Calculated properties

Crystal & System & Method & Remark & E_TS − E_IS, with the reactants adsorbed separately as the initial state [eV] \\
\hline
the reaction Rh(EtCp)(chd)* + O* → Rh(cyclo[C(CHCH3)CHCHCHCH])(chd)* + OH* on Rh(211) precovered with 7.9 O per nm² & 1.78 nm² cell, chd: 1,3-cyclohexadiene & r2SCAN+rVV10//rev-vdW-DF2 & the same calculation in rev-vdW-DF2 missed its lab check on clean surfaces' barriers; the layer rearranges into a higher form than its reference, and a lower one may exist; an adsorbate's ring lies on the surface, and has nearly left its metal; the slab's lower magnetic state isn't used & 1.41 \\
reaction Ru(C2H5)Cp(CO)2* + O* → Ru(C2H5)Cp(CO)* + CO2* on Ru(10-15) precovered with 5.9 O per nm² & simulation cell of 1.69 nm² in the surface plane & RPBE//rev-vdW-DF2 & the layer rearranges into a higher form than its reference, and a lower one may exist; the barrier may be far too high, as the path may not begin at the reactant's lowest pose; the search may have missed a lower arrangement of the layer; the barrier may be too low, as DFT didn't follow the whole path; DFT didn't follow the whole path & 1.56 \\
H*-assisted removal of one ligand from Ir(acac)2* as Hacac* to leave Ir(acac)* on Ir(100) & Hacac: acetylacetone (enol), acac: acetylacetonate & rev-vdW-DF2 & this method missed its lab check; the saddle is only one stage's, and another may be higher; the barrier may be far too high, as the path may not begin at the reactant's lowest pose; DFT didn't follow the whole path; the saddle is mainly another motion than the bond's breaking & 1.96 \\
the reaction Al(CH3CH(CH2)CH3)2* + ZrCp2Cl2* → Al(CH3CH(CH2)CH3)2Cl* + ZrCp2Cl* on Al-terminated D023-ZrAl3(110) & - & r2SCAN+rVV10//rev-vdW-DF2 & the same calculation in rev-vdW-DF2 missed its lab check & 0.65 \\
Langmuir–Hinshelwood step NH₃* + Br* → NH₂* + HBr* on the (321) surface of Mo precovered with 6.3 Br per nm² & simulation cell of 1.11 nm² in the surface plane & optB88-vdW//rev-vdW-DF2 & the same calculation in rev-vdW-DF2 missed its lab check on clean surfaces' barriers; the layer rearranges into a higher form than its reference, and a lower one may exist & 1.70 \\